First-principles data

O interstitial near the amorphous Al2O3/amorphous InGa3Zn2O8 interface, 1.9 Å into the amorphous InGa3Zn2O8 from interface 1, bonded to 2 Ga + 1 Zn at charge +1, bonded to 1 Ga + 1 In + 1 Zn at charge -2 by HSE (remark: one site in one model; the defect moves or rebonds away from this site; this method missed its lab check) => Fermi contact coupling of 17O at the atom carrying the most spin, charge state +1 -48.3 MHz